DFT results

Within MACE-MPA-0 (machine-learned potential), SrCa5O6 (space group C2/m) is found to have an E_f of -3.04 eV atom⁻¹. RuV2 (space group P-3m1, #164) was studied in optB86b-vdW (remark: doubtful: it includes the strain energy of another functional's geometry), where its E_f equals -0.23 eV atom⁻¹. Within PET-OMat-S (machine-learned potential), Rh3NiGa2 (space group P4/mmm) is found to have an E_f of -0.42 eV atom⁻¹. Al2Ga2InB3P8 (space group P2, #3) was studied in GGA-PBEsol, where its E_f equals -0.21 eV atom⁻¹. Within r²SCAN, Ni2Cu4Sc2Ge (space group C2/m, #12) is found to have an E_f of -0.33 eV atom⁻¹. Within r²SCAN+rVV10, CrMoRu6Al4 (space group Amm2) (remark: doubtful: it includes the strain energy of another functional's geometry) is found to have an E_f of -0.55 eV atom⁻¹. Y3La2 (space group R-3m, #166) was studied in GGA-PBEsol, where its E_f equals 0.01 eV atom⁻¹. Within DFT-LDA, Ba2MoO4 (space group I4/mmm) (remark: doubtful: it includes the strain energy of another functional's geometry) is found to have an E_f of -2.89 eV atom⁻¹. AgLaSe2O8 (space group P-3m1, #164) was studied in SevenNet-0 (machine-learned potential), where its E_f equals -1.25 eV atom⁻¹. SnPtRuSc (space group I-4m2, #119) was studied in r²SCAN, where its E_f equals -0.77 eV atom⁻¹. Within WC, In3HgZn2P3S3 (space group Cm, #8) (remark: doubtful: it includes the strain energy of another functional's geometry) is found to have an E_f of -0.45 eV atom⁻¹. CdNaPS4 (space group I-4, #82) was studied in MACE-MPA-0 (machine-learned potential), where its E_f equals -0.59 eV atom⁻¹. Within DFT-LDA, PdMoHf2 (space group P4/mmm, #123) (remark: doubtful: it includes the strain energy of another functional's geometry) is found to have an E_f of -0.45 eV atom⁻¹. ordered Sb2Te0.5Se2.5 (space group Cm, #8) was studied in PET-OMat-S+D3(BJ) (machine-learned potential), where its E_f equals -0.26 eV atom⁻¹. Within AM05, SrCaTa2N2O4 (space group Pm) is found to have an E_f of -2.53 eV atom⁻¹. AlZr6O (space group R-3, #148) was studied in SevenNet-0 (machine-learned potential), where its E_f equals -0.70 eV atom⁻¹. Within r²SCAN, HgRbBr3 (space group C2/m, #12) is found to have an E_f of -1.25 eV atom⁻¹. In2AgTe3I (space group Cm, #8) was studied in MS-PBEl (remark: doubtful: it includes the strain energy of another functional's geometry), where its E_f equals -0.33 eV atom⁻¹. Al3PtRu2 (space group P4/mmm, #123) was studied in r²SCAN, where its E_f equals -0.90 eV atom⁻¹. ordered Hf0.25Zr0.25Ti0.5Te2 (space group C2/m, #12) was studied in rev-vdW-DF2, where its E_f equals -0.78 eV atom⁻¹. Mo6WNb3 (space group P21/m, #11) was studied in optB88-vdW (remark: doubtful: it includes the strain energy of another functional's geometry), where its E_f equals -0.10 eV atom⁻¹. GaCuNb4C2 (space group P-6m2, #187) was studied in MACE-MPA-0 (machine-learned potential), where its E_f equals -0.38 eV atom⁻¹. Pb6Te3SeBr4 (space group P1, #1) was studied in PET-MAD-S 1.6 (machine-learned potential), where its E_f equals -0.81 eV atom⁻¹. Within HSE, ordered Sn0.4Ge0.6Te (space group R3m, #160) (remark: doubtful: it includes the strain energy of another functional's geometry) is found to have an E_f of -0.14 eV atom⁻¹.